DFT results

pristine aluminum (111) substrate, Cl atom (in Cl3Hf; bonded to Hf; one of 3 alike) of the adsorbed product of the step HfCl4 → HfCl3* + Cl*, adsorption density 0.91 nm⁻² by RPBE ΔSCF on r²SCAN+rVV10 geometries (remark: not checked against measurements; the product may have lower forms) => Cl 2p3/2 core-level shift (CLS) from Cl bound to Hf in gas-phase HfCl₄ after conversion to the vacuum scale by adding the adsorbate-free surface's work function -3.25 eV
CsCl-type NiAl bicrystal with Ti-for-Ni substitution at its Σ5 (310)[001] symmetric tilt boundary, solute coverage 1.29 atoms/nm² by LDA + Landauer transport (remark: the same calculation in r2SCAN missed its lab check on pure metals' clean boundaries; what a magnetic solute adds depends strongly on the functional; the functionals differ on the solute's moment; may not be converged; its magnetic state is unsure) => specific resistance of the spin-up channel 1.90 fΩ m², specific resistance, ↓ spin channel only 1.90 fΩ m²
reduced-density amorphous InGaZnO₄ (ρ = 4.75 g cm⁻³), O atom (bonded to 2 In and 1 Ga; 3.32 Å from the defect) at an O vacancy (charge +2; the missing O was bonded to 1 In and 2 Ga; nearest metals Ga at 1.9 Å, Ga at 2.0 Å, In at 2.4 Å, Ga at 3.3 Å and Ga at 3.5 Å) by LAK on r²SCAN geometries (remark: such values missed their lab check; a learned potential made the glass) => ¹⁷O quadrupole coupling C_Q (eQV_zz/h) 4.18 MHz
dissociative ionization of gaseous SeOCl₂ into SeCl₂ + O⁺ + 2 e⁻ by electron impact by r²SCAN-D4//ωB97X-D3(BJ) (remark: not checked against measurements) => thermodynamic threshold (T = 0 K) 17.66 eV
polar Pca2₁ phase of HfO₂ with 6.25 cat.% Gd and compensating vacancies on 1.56% of O sites, (111)-oriented film, ε = -1% (biaxial), one Hf₃₀Gd₂O₆₃ special quasirandom structure, monodomain, x1 along the long cell axis, x3 along P referenced to fluorite by r²SCAN+rVV10 (remark: not checked against measurements) => piezoelectric stress constant e33 -1.50 C m⁻², piezoelectric stress constant e31 -1.17 C m⁻², piezoelectric stress constant e32 -1.43 C m⁻², piezoelectric stress constant e15 -0.15 C m⁻², piezoelectric stress constant e24 0.64 C m⁻²
beta-trisilicon tetranitride (No. 176), N interstitial, total magnetization (μB): 1 for q = -2, 0 for q = -3, metastable minimum for q = -3 by DD-r²SCAN (remark: one charge is never the lowest (negative U); such barriers missed their lab check, and real ones can be far lower) => height of the crossing point above the initial-state minimum in the configuration coordinate diagram, electron capture at q = -2 0.10 eV, Eb (Marcus), electron capture, q = -2 0.13 eV, nonradiative hole capture barrier in the Marcus approximation, charge state -3 before capture 1.92 eV
rock salt AlN with Mg on 25% of the cation sites and Ti on 25% of the cation sites, stress-free, one quasi-random Al24Mg12Ti12N48 cell by HSE06 on r²SCAN+rVV10 geometries (remark: the same calculation in r2SCAN+rVV10 missed its lab check) => relative energy with respect to the wurtzite phase 26.6 meV per formula unit
Al3Ni (Pnma) by r2SCAN (remark: not checked against measurements) => e-ph coupling constant 0.328, transport electron-phonon coupling constant λtr along a 0.305, λtr (∥ b) 0.341, transport electron-phonon coupling constant λtr along c 0.318, logarithmically averaged phonon energy ħω_log 23.7 meV
wurtzite AlN co-doped with Be on 2.08% of cation sites and O on 2.08% of anion sites, zero stress, one Al₄₇BeN₄₇O special quasirandom structure (SQS), single-domain by LDA (remark: not checked against measurements) => piezoelectric stress constant e33 1.66 C m⁻², piezoelectric stress constant e31 -0.63 C m⁻², piezoelectric stress constant e15 -0.34 C m⁻², e31,f -1.13 C m⁻²
Ge-Ge bond cleavage in GeH₂(GeH₃)-GeH₃ (a cluster model of germanium) by H₂F₃⁻ in aqueous solution, with 3 extra water molecules treated explicitly, 1 mol L⁻¹ etchant, direct pathway involving no adduct by PBE0-D3(BJ)/SMD//B3LYP-D4 (remark: this method missed its lab check; the change with temperature is unreliable; ωB97M-V's barriers for Ge and SiGe are far above those from measured etch rates) => log₁₀(k_TST/s⁻¹) per bond (80 °C, [etchant] = 1 M) -11.6
the gas-phase dissociative ionization e⁻ + AlMe2(AsH3) → AlMe2 + AsH3⁺ + 2 e⁻ by B2GP-PLYP-D3(BJ)//ωB97X-D3(BJ) (remark: not checked against measurements) => thermodynamic threshold (T = 0 K) 9.96 eV
breaking of the Si-N bond of the SiN_x model cluster SiF₃-NH₂ by the HF/H₃O⁺ pair in water, 1 M pre-complexed etchant, +3 explicit H2O, associative route by ωB97M-V/SMD//B3LYP-D4 (remark: this method missed its lab check) => free energy of the pre-reaction complex with respect to the isolated reactants at 25 °C 33.0 kJ mol⁻¹, Gibbs free energy of the first transition state (Si-F bond formation and 2 H transfers) relative to the separated reactants at 25 °C 36.7 kJ mol⁻¹, ΔG(INT1, adduct) at 25 °C relative to separated reactants -55.3 kJ mol⁻¹, Gibbs free energy of TS2 (Si–O bond formation) relative to the separated reactants at 25 °C -52.8 kJ mol⁻¹, Gibbs free energy change from the separated reactants to the second intermediate, an adduct, at 25 °C -71.9 kJ mol⁻¹, G_rel of TS3 (breaking Si···N bond, 2 H transfers, zero at separated reactants, 25 °C) 1.1 kJ mol⁻¹
TiN(111) covered by a complete O layer continuing the N sublattice, with H on one third of the O atoms, (cyclopentadienyl)tris(dimethylamido)hafnium adsorbed, A = 0.93 nm², P = 10 Pa by transition-state theory on optB88-vdW//r²SCAN+rVV10 (remark: not checked against measurements; crowded by its periodic images) => base-10 logarithm of the equilibrium fractional coverage of the intact adsorbate at 250 °C, without reactions -2.3
polar orthorhombic (Pca21) HfO2 with Al on 12.5% of the cation sites and compensating vacancies on 3.12% of the O sites, with the dopants filling adjacent cation planes in turn, normal to the polar phase's a axis, stress-free, Hf28Al4O62 cell by HSE06 (remark: the polar phase is strongly distorted) => average clamped static dielectric constant 24.0, εa at fixed strain (static, long axis) 17.4, b-axis static k value at fixed strain 26.1, clamped static relative permittivity along the polar axis c 28.4
a-In–Ga–Zn–O with cation ratio In:Ga:Zn = 1:1:2, O atom (bonded to 3 In and 1 Zn; 3.08 Å from the defect) at an O vacancy (charge 0; the missing O was bonded to 1 In and 2 Zn; nearest metals In at 1.8 Å, Zn at 1.8 Å, Zn at 2.2 Å, Zn at 2.8 Å and In at 3.4 Å) by r2SCAN (remark: such values missed their lab check; a learned potential made the glass) => ¹⁷O quadrupole coupling C_Q (eQV_zz/h) 4.13 MHz, quadrupolar asymmetry 0.50
polar Pca2₁ phase of Hf₀.₅Zr₀.₅O₂ with 3.12 cat.% Sr and compensating vacancies on 1.56% of O sites, (001) film, equibiaxial strain +3%, one SQS realization, cell contents Zr₁₆Hf₁₅SrO₆₃ by r²SCAN+rVV10 => effective coordination number (ECN) of O 3.2, mean bond length at O sites 2.148 Å
the gas-phase dissociative electron attachment e⁻ + B(allyl)Me2 → BMe2⁻ + allyl by CCSD(T)//ωB97X-D3(BJ) (remark: not checked against measurements) => thermodynamic threshold (T = 0 K) 3.59 eV
bare β-Ga₂O₃ (010) surface, surface Ga atom (bonded to 3 O, and to O of the adsorbate; 0.2 Å below the adsorbate-free surface's top heavy atom) beside reacted acetylacetone (enol) (split into C5H7O2 (on Ga) and H (on O)), adsorption density 0.73 nm⁻² by HSE06 ΔSCF on r²SCAN+rVV10 geometries (remark: its lab check passed, but had no case like this; the surface is metastable, as it has a lower form; its calibration, in a metal, may not carry over; other products may be lower) => Ga 2p3/2 binding energy (referenced to the vacuum level of the adsorbate-free surface, calibrated to one measured line) 1123.07 eV
rutile TiO2 with 2 La for Ti and 1 O vacancy in 8 formula units, lowest arrangement found, (110) film at +2% biaxial strain, space group P1, the ideal rutile cell's axes a ≤ b, single domain at 0 K and fixed strain by LDA (remark: the same calculation in r2SCAN+rVV10 missed its lab check; the rutile cell is partly reconstructed; for one orientation of the dopants; undoped rutile TiO2 comes out much too soft) => lowest principal static k-value 13.4, middle eigenvalue of the static dielectric tensor 24.4, maximum static dielectric eigenvalue ε_max 40.9
scission of surface-bound CHNH₂ into surface-bound NH₂ and CH on the Al termination of θ-CuAl₂(001) by r²SCAN+rVV10//rev-vdW-DF2 (remark: not checked against measurements) => ΔE of reaction with adsorbates at infinite separation -0.98 eV
4H-SiC (P63mc), interstitial Cl by HSE06 (remark: a lower state may be missing; this method missed its lab check) => most positive stable charge state 1 e, lower end of the stable charge-state range -1 e
system of one Br atom and an unsupported 1H-WS₂ monolayer with one vacant S site in its upper face, where it lands from below by rev-vdW-DF2 on r²SCAN+rVV10 geometries => total magnetization 1 μB
crystalline germanium (Fd-3m) doped to 1.4×10²¹ cm⁻³ with substitutional gallium (3.12 atomic percent), neutral dopants in a periodic supercell, undoped r2SCAN lattice parameters, without SOC, CBM taken at L by TASK on r²SCAN geometries (remark: not checked against measurements) => doped-to-undoped band velocity ratio at the Fermi surface, corrected for supercell band folding 1.01, unfolded-band spectral weight at kF 92 %, site-projected band weight on Ga (Fermi surface) 5.2 %, projection of the pristine host band onto the atom the dopant replaces, at the Fermi surface 3.1 %
the gas-phase reaction [Al(vinyl)Cl2]2 → 2 Al(vinyl)Cl2 by r²SCAN-D4//PBE0-D3(BJ) (remark: not checked against measurements) => enthalpy of dissociation at 298 K 121.3 kJ mol⁻¹
an isolated pair of neutral Ta and Bi atoms, lowest electronic state found, head-on collision, by centre-of-mass energy by scalar-relativistic Hartree-Fock (remark: not checked against measurements) => distance of closest approach r0 at E = 300 eV 1.041 Å, distance of closest approach r0 at E = 1000 eV 0.787 Å, distance of closest approach r0 at E = 3000 eV 0.592 Å
Re_4 cluster on 1L-WSe₂, best structure from the search, no reaction with the substrate by rev-vdW-DF2 (remark: the same calculation in r2SCAN+rVV10 missed its lab check) => per-atom energy with the bulk metal as zero 3.97 eV, E_bind per atom, free-atom reference (positive = stable) 4.11 eV
polar Pca2₁ phase of ZrO₂ with 3.12 cat.% Mg and compensating vacancies on 1.56% of O sites, (111) thin film, in-plane biaxial strain 0%, one Zr₃₁MgO₆₃ quasirandom supercell, homogeneous ferroelectric switching with the path passing through the tetragonal polymorph by PBEsol (remark: not checked against measurements) => transition-state energy for polarization switching, relative to the initial polar state 30.5 meV per formula unit, relative energy of the reversed state (initial state = 0, dopants not redistributed) 7.3 meV per formula unit, ferroelectric polarization Ps along c, half of the total reversal 2P_s 49.9 μC cm⁻²
c-boron nitride, antisite N on the B sublattice, charge 0, atom: N with 3 B at 1.46 Å, 2.3 Å from the defect by PBEsol ΔSCF on r²SCAN geometries (remark: such values missed their lab check) => N 1s binding energy shift with respect to the pristine bulk -2.59 eV
diamond cubic elemental silicon (No. 227), migration of the Al_Si–v_Si pair, path: the lowest for long-range travel, charge 0 by PBEsol (remark: the same calculation in r2SCAN missed its lab check) => activation volume for migration (positive when the barrier increases with pressure) 2.5 Å3, minimum ∂Em/∂ε_biax over orientations, (001) plane, tensile strain positive -44 meV/%, strain derivative of the migration barrier for biaxial strain in the (001) plane (tensile positive), maximum over orientations 34 meV/%, minimum strain derivative of the migration barrier over orientations, uniaxial stress along [110] (tensile strain positive) -69 meV/%, maximum strain derivative of the migration barrier over orientations, uniaxial stress along [110] (tensile strain positive) 32 meV/%
hexagonal Re (rhenium) (No. 194), I2 stacking fault on (0001), biaxially stretched by 2% in the plane by RPBE on r²SCAN geometries (remark: not checked against measurements) => fault energy per unit area 197 mJ/m²
Zr impurity replacing Hf at the 180° DW on (010) in the polar o-phase (Pca2_1) of Hf₀.₅Zr₀.₅O₂, with the tetragonal pattern reversed and the polar layers in register, which is locally Pbca, cations ordered in planes that alternate along c, at +1% biaxial strain across the polar axis, charge 0, defect at (0, 0, 0) of the non-polar parent's cell, one defect per 53 Å² of wall by PBEsol on r²SCAN+rVV10 geometries (remark: not checked against measurements) => binding energy of the defect to the domain wall, positive for attraction 0.001 eV, energy difference between the two domains (absolute value) 0.000 eV
α-Al₂O₃(0001) bearing 15.3 bridging OH groups per nm², after uptake of 2.9 HF per nm², removal of one surface atom as H2O(g), 1.37 nm² surface cell by r²SCAN+rVV10 (remark: not checked against measurements; a rebuilt layer, which a real surface needn't reach; an upper bound) => minimum removal energy over the sites sampled, any ligands coming from the surface 0.71 eV